Computed values

| crystal | symmetry | system | theory | remark | result |
|---|---|---|---|---|---|
| Si2Te | - | neutral Si vacancy defect (next to 4 Si) in a sheet, 24-atom cell | r²SCAN | doubtful | vacuum work function 4.61 eV |
| Ga2Zn2MgBa(11-20) slab | No. 164 | 4.4 Å film | GGA-PBEsol | - | density of states N(E) averaged over approximately E_F ± 0.2 eV 0.509 states/eV per atom |
| SrRhAl4Si2 | P4/mmm | - | WC | - | density of states N(E) averaged over approximately E_F ± 0.4 eV 0.242 states/eV per atom |
| BiSc2O2 | No. 139 | - | HSE06 | doubtful: it includes the strain energy of another functional's geometry | formation energy from the elements -2.72 eV/atom |